r2SCAN meta-GGA predicts that GaP (F-43m) (in shear on (111) along [11-2], other stresses relaxed) has a distance between the Ga-P neighbours that the load stretches most (at 17.5% shear strain) of 2.387 Å, a distance between the Ga-P neighbours that the load stretches most (at 21% shear strain) of 2.397 Å, a distance between the Ga-P neighbours that the load stretches most (at 24.5% shear strain) of 2.408 Å, a distance between the Ga-P neighbours that the load stretches most (at 28% shear strain) of 2.419 Å, a distance between the Ga-P neighbours that the load stretches most (at 31.5% shear strain) of 2.429 Å and a distance between the Ga-P neighbours that the load stretches most (at 35% shear strain) of 2.439 Å.